Computed values

When cubic Ir3Ru [Pm-3m] is calculated with PET-OMat-S (machine-learned potential), the V/N is 14.3 Å³ per atom. We ran vdW-DF on rhombohedral AsCl3 [R-3] (under an applied pressure of 1.5 GPa) and found that its calculated minimum vertical band gap is 3.135 eV.